First-principles data

Crystal, Space group, System, Method, Remark, Surface energy [J/m2]
MgIn2As2, P63/mmc, "(11-20) surface, 8.1 Å film", r²SCAN+rVV10+SOC, doubtful: it includes the strain energy of another functional's geometry, 0.75
ZnP2, Pna21, "(010) surface, 7.6 Å film", DFT (r2SCAN), -, 1.20
(10-10)-oriented Ga3Bi surface, "P6_3/mmc, hexagonal", 17.1 Å film, PET-OMAD-S (machine-learned potential), -, 0.34
CsRhSe2, P-3m1, "(11-20) surface, 11.6 Å film", r²SCAN+D3(BJ)-ATM, -, 0.58